DFT results

Crystal & Symmetry & System & Theory & Remark & Result \\
\hline
NiTeO & P4/nmm & - & PET-OMat-S (machine-learned potential) & doubtful: it relaxed to a cell whose proportions differ from the given one's by over 8% & isotropic shear modulus μ (Hill approximation) 25.24 GPa; Young's modulus (Voigt–Reuss–Hill average) 65.96 GPa; C$_{11}$ 160.6 GPa; C$_{12}$ 103.7 GPa; C$_{13}$ 28.12 GPa; C$_{33}$ 39.09 GPa \\
Sc$_4$Co & I4/m, #87 & - & PET-OMat-S (machine-learned potential) & - & average volume per atom 21.0 Å3/atom \\
MgSc2N & P63/mmc & - & MACE-MPA-0 (machine-learned potential) & - & average volume per atom 18.0 Å3/atom \\
NbPd$_2$Au & R$\bar{3}$m, #166 & - & DFT-r2SCAN & - & compression modulus 169 GPa \\
CuY$_2$PSe$_2$ & I$\bar{4}$m2, #119 & - & SevenNet-0 (machine-learned potential) & without LO-TO splitting & highest Γ-point phonon frequency 272 cm⁻¹ \\
CaRuIn & Pnma & - & MACE-MPA-0 (machine-learned potential) & - & isotropic shear modulus μ (Hill approximation) 25.92 GPa; Young's modulus (Voigt–Reuss–Hill average) 68.89 GPa; Poisson's ratio from the Hill-averaged bulk and shear moduli 0.329; longitudinal sound velocity v$_l$ (polycrystalline) 4.019 km s⁻¹; polycrystalline transverse sound velocity 2.029 km s⁻¹; elastic Debye temperature θ$_D$ 239.9 K \\
C$_6$Br$_4$O$_6$Ru$_2$ & C2/m, #12 & - & optB88-vdW & doubtful & direction-averaged hole mass m$_h$ (harmonic mean) 6.083 m_0 \\
HfMn$_2$As$_2$ & I4/mmm, #139 & (110) in-plane biaxial strain of -1% & DFT-r2SCAN & - & calculated VBM–CBM gap 0.00 eV \\